Calculated properties

NiHf2N2 (P-3m1) by r2SCAN -> V/N 14.3 Å³ per atom